Th2YSb2Te in P3m1 by r²SCAN -> calculated energy gap 0.00 eV